Calculated properties

ordered Sn0.5Ge0.5S0.5Te0.5 (R3m)
functional: MACE-MPA-0 (machine-learned potential)
remark: without LO-TO splitting
highest zone-center phonon frequency: 199 cm-1

ZrAlN2 (I41/amd)
functional: PET-OMat-S (machine-learned potential)
remark: without LO-TO splitting
highest zone-center phonon frequency: 643 cm-1

Ca2SiTe4 (I-42m)
functional: GAM
remark: without LO-TO splitting
highest zone-center phonon frequency: 349 cm-1

Na2SeI4 (I4/mmm)
functional: DFT-HSE06
remark: without LO-TO splitting
highest zone-center phonon frequency: 146 cm-1

Hg4Zn3Se2Te5 (R3m), +2.4% biaxial strain in the (11-20) plane, other dimensions held
functional: DFT-r2SCAN
remark: without LO-TO splitting
highest zone-center phonon frequency: 199 cm-1

HfTaNi4Si4 (Cmmm)
functional: optPBE-vdW
remark: without LO-TO splitting
highest zone-center phonon frequency: 522 cm-1

ordered KVBr2.5Cl0.5 (Amm2)
functional: DFT-HSE06
remark: not the ground state; without LO-TO splitting
highest zone-center phonon frequency: 294 cm-1

Cu2GeCl6 (R-3)
functional: HSE06+D3
remark: without LO-TO splitting
highest zone-center phonon frequency: 306 cm-1